Calculated properties

Formula; Case; Method; Remark; Result
homogeneous gas reaction in which Pt(CH3)2 oxidatively adds HCl to afford PtH(CH3)2Cl; -; ωB97M-V//ωB97X-D3(BJ); this method missed its lab check on transition metals' reaction enthalpies; "ΔH of reaction at 298 K -93.9 kJ/mol; Gibbs free energy of reaction at 100 °C and 1 bar -44.2 kJ/mol; Gibbs free energy of reaction at 200 °C and 1 bar -30.5 kJ/mol; Gibbs free energy of reaction at 300 °C and 1 bar -16.7 kJ/mol; Gibbs free energy of reaction at 400 °C and 1 bar -2.9 kJ/mol"
second transition state of Ge-Si bond rupture in the wet etching of SiGe by aqueous OH⁻ (cluster model GeH(GeH3)(SiH3)-SiH3); "3 further explicit waters, etchant at 1 mol/L, direct path with no adduct; at this point: H transfer"; B3LYP-D4/C-PCM; -; "d(Ge–Si) for the bond to the leaving group 4.113 angstrom; imaginary frequency magnitude 1230 1/cm"